Computed values

r²SCAN run on Sc₂MgAg₂Au₂In (P4̄m2, No. 115) finished: 400–700 nm absorption cross section per volume of a sphere in water in the small-particle limit = 22 μm²/μm³, 700–1350 nm absorption cross section per volume of a sphere in water in the small-particle limit = 5.5 μm²/μm³
r²SCAN run on EuHfRh2 (P4/mmm) finished: 400–700 nm absorption cross section per volume of a sphere in water in the small-particle limit = 20 μm²/μm³, 700–1350 nm absorption cross section per volume of a sphere in water in the small-particle limit = 5.8 μm²/μm³
r²SCAN run on ThGeSe (I4/mmm, No. 139) finished: 400–700 nm absorption cross section per volume of a sphere in water in the small-particle limit = 11 μm²/μm³, 700–1350 nm absorption cross section per volume of a sphere in water in the small-particle limit = 10 μm²/μm³
r²SCAN run on ScRuSb2 (P4/nmm) finished: 400–700 nm absorption cross section per volume of a sphere in water in the small-particle limit = 16 μm²/μm³, 700–1350 nm absorption cross section per volume of a sphere in water in the small-particle limit = 5.8 μm²/μm³
r²SCAN run on Ba₂RhZn₆ (P3̄m1, No. 164) finished: 400–700 nm absorption cross section per volume of a sphere in water in the small-particle limit = 25 μm²/μm³, 700–1350 nm absorption cross section per volume of a sphere in water in the small-particle limit = 6.8 μm²/μm³
r²SCAN run on Zr₅Pb₃As (P6₃/mcm, No. 193) finished: 400–700 nm absorption cross section per volume of a sphere in water in the small-particle limit = 13 μm²/μm³, 700–1350 nm absorption cross section per volume of a sphere in water in the small-particle limit = 4.7 μm²/μm³
r²SCAN run on Ni₂Cu₅Ga (Pbam, No. 55) finished: 400–700 nm absorption cross section per volume of a sphere in water in the small-particle limit = 20 μm²/μm³, 700–1350 nm absorption cross section per volume of a sphere in water in the small-particle limit = 3.7 μm²/μm³
r²SCAN run on SrIn₆Sn₅ (Immm, No. 71) finished: 400–700 nm absorption cross section per volume of a sphere in water in the small-particle limit = 6.1 μm²/μm³, 700–1350 nm absorption cross section per volume of a sphere in water in the small-particle limit = 2.0 μm²/μm³
r²SCAN run on Zr₃Ni₂RuGa₃ (P6̄2m, No. 189) finished: 400–700 nm absorption cross section per volume of a sphere in water in the small-particle limit = 9.0 μm²/μm³, 700–1350 nm absorption cross section per volume of a sphere in water in the small-particle limit = 4.5 μm²/μm³
r²SCAN run on ZnAl₆ (Cmcm, No. 63) finished: 400–700 nm absorption cross section per volume of a sphere in water in the small-particle limit = 2.5 μm²/μm³, 700–1350 nm absorption cross section per volume of a sphere in water in the small-particle limit = 0.73 μm²/μm³
r²SCAN run on Pd₂AuIn (Fm3̄m, No. 225) finished: 400–700 nm absorption cross section per volume of a sphere in water in the small-particle limit = 29 μm²/μm³, 700–1350 nm absorption cross section per volume of a sphere in water in the small-particle limit = 5.2 μm²/μm³
r²SCAN run on La₂Cu₃Ga₂ (C2/m, No. 12) finished: 400–700 nm absorption cross section per volume of a sphere in water in the small-particle limit = 22 μm²/μm³, 700–1350 nm absorption cross section per volume of a sphere in water in the small-particle limit = 4.8 μm²/μm³
r²SCAN run on ScZr2Pd (I4/mmm) finished: 400–700 nm absorption cross section per volume of a sphere in water in the small-particle limit = 18 μm²/μm³, 700–1350 nm absorption cross section per volume of a sphere in water in the small-particle limit = 4.2 μm²/μm³
r²SCAN run on Mg3AgIn (Pm-3m) finished: 400–700 nm absorption cross section per volume of a sphere in water in the small-particle limit = 7.9 μm²/μm³, 700–1350 nm absorption cross section per volume of a sphere in water in the small-particle limit = 1.9 μm²/μm³
r²SCAN run on CaIrB (P6̄m2, No. 187) finished: 400–700 nm absorption cross section per volume of a sphere in water in the small-particle limit = 9.5 μm²/μm³, 700–1350 nm absorption cross section per volume of a sphere in water in the small-particle limit = 11 μm²/μm³
r²SCAN run on ZrPd4Zn3 (R-3m) finished: 400–700 nm absorption cross section per volume of a sphere in water in the small-particle limit = 17 μm²/μm³, 700–1350 nm absorption cross section per volume of a sphere in water in the small-particle limit = 6.9 μm²/μm³